DFT results

| crystal | case | theory | remark | reaction energy to the fully separated products, referenced to the separated reactants [eV] |
|---|---|---|---|---|
| hydroxylated monoclinic ZrO2(-111), with 4.5 bridging OH per nm² | reaction O-H* + Hf(NMe2)4 → O-Hf(NMe2)3* + HNMe2 (Hf(NMe2)4 = tetrakis(dimethylamido)hafnium) at a full inhibitor layer of butylphosphonic acid (bound by BuPO3H2 + OH* → PC4H10O3* + H2O; 4.5 per nm²), less one molecule per cell,, 1.33 nm² cell | optB88-vdW//r²SCAN+rVV10 | not checked against measurements; the reference layer relaxed to a lower form; the separated products may be too high | 0.65 |